Simulation summary

Compound & Symmetry & Functional & Theoretical energy band gap [eV] \\
\hline
Rb3Sr2BiO6 & No. 12 & HSE06 hybrid DFT & 3.01 \\